Computed values

With SG4, we obtain for an As_Bi center in MgCu4Bi (F-43m, No. 216) (1 in 4) a substitution energy E_sub of -0.05 eV.
Calculations on a Bi_Sn center in HfSnO4 (Cmmm, No. 65) (1 in 8) with AK13 yield a net magnetic moment of the simulation cell (spin only) of 0.997 μ_B and a maximum local spin moment of 0.231 μ_B.
Calculations on Te substituting for Mo in wolframite-type MgMoO4 (P2/c) (25% Te) with HSE06 yield a unit cell dimension a of 4.690 Å, a unit-cell parameter b of 5.668 Å, a lattice parameter c of 4.916 Å, a ⟨d⟩ from the doped site to its 4 NNs of 1.889 Å and a volumetric strain based on volume per atom of 0.357 %.
Calculations on the (001) surface of YZr5In6 (Immm) (20.0 Å film) with PBEsol yield a D(E) averaged from about 0.2 eV below to about 0.2 eV above E_F of 0.839 states/eV per atom.
Calculations on Y3ScSb3Te (Amm2, No. 38) with r2SCAN yield an E_form of -1.41 eV atom⁻¹.
With PBEsol, we obtain for a P_Te center (next to 1 Cd and 3 Zn) in Cd2Zn2S3Te (P3m1, No. 156) (1 in 6) a substitution energy E_sub of 0.55 eV.
With PET-OMat-S (machine-learned potential), we obtain for a neutral Vac_As center (6-fold site) in CaRh6As4 (P-6m2, No. 187) (33-atom cell, from the pure elements) a ΔE_f of 2.57 eV.
With BLYP, we obtain for a neutral Ti_Ir center in Ti3Ir (Immm, No. 71) (36-atom cell) a D(E) averaged from about 0.4 eV below to about 0.4 eV above E_F of 1.167 states/eV per atom.